Formula; System; Functional; Enthalpy relative to the P31c phase [meV per atom]
willemite-II Si3N4; at 1.5 gigapascals; GFN1-xTB (tight binding); 58.85